1. Sn16ICl8F55 (Pm): r2SCAN+rVV10 E_form -2.44 eV atom⁻¹
2. BeSe2Zn (#115): r2SCANh E_form -0.91 eV atom⁻¹
3. CsYbCl3 (Imma): PBE E_form -2.24 eV atom⁻¹
4. B2CaCo2Ru (#65), NM calculation: r2SCAN E_form -0.23 eV atom⁻¹